Simulation summary

Ca on Hf's site next to S on O's site in monoclinic HfO2 (P21/c) (charge -2, on the O site with 3 Hf at 2.04 to 2.14 Å, atom: Ca with 6 O at 2.20 to 2.43 Å and 1 S at 2.70 Å, part of the defect) was studied in PBEsol ΔSCF on r²SCAN geometries (remark: such values missed their lab check, which had only other elements), where its core-level Ca 2p binding-energy shift (relative to Ca on Hf's site at charge -2) equals 0.10 eV. Ca on Ga's site next to interstitial Ga in β-Ga2O3 (C2/m) (charge 0, on the Ga site with 6 O at 1.94 to 2.07 Å, atom: Ca with 6 O at 2.17 to 2.32 Å, part of the defect) was studied in PBEsol ΔSCF on r²SCAN geometries (remark: such values missed their lab check, which had only other elements), where its core-level Ca 2p binding-energy shift (relative to Ca on Ga's site at charge -1) equals 0.57 eV. Within r²SCAN ΔSCF, the (Ca$_{\mathrm{Ga}}$–Sn$_{\mathrm{Ga}}$) defect complex in wurtzite gallium mononitride (charge 0, atom: Ca with 4 N at 2.21 to 2.26 Å, part of the defect) (remark: such values missed their lab check, which had only other elements) is found to have a core-level Ca 2p binding-energy shift (relative to Ca on Ga's site at charge -1) of 0.41 eV, an initial-state part of the Ca 2p shift (relative to Ca on Ga's site at charge -1) of 0.40 eV and a final-state (screening) part of the Ca 2p shift (relative to Ca on Ga's site at charge -1) of 0.01 eV. Within PBEsol ΔSCF on r²SCAN geometries, the (Ca$_{\mathrm{Al}}$–Si$_{\mathrm{Al}}$) defect complex in sapphire (aluminum(III) oxide) (charge -2, atom: Ca with 6 O at 2.06 to 2.34 Å, part of the defect) (remark: such values missed their lab check, which had only other elements) is found to have a core-level Ca 2p binding-energy shift (relative to Ca on Al's site at charge -1) of -0.18 eV.